Computed values

compound	space group	case	theory	remark	energy above the most favorable binding site at the step [eV]
Ru (ruthenium metal)	P63/mmc	adsorbed Br* on the (0001) facet, unreconstructed, with the A step (close-packed, with a square microfacet), on the vicinal (01-19) surface with terraces 10.5 Å wide on average, between A and B steps in turn, one Br per 8.1 Å of step, with Br at the step, in an fcc hollow, bonded to 1 Ru of the step's edge and 2 Ru of the terrace	PBEsol	not checked against measurements; on a coarse k-mesh; may be a saddle	0.20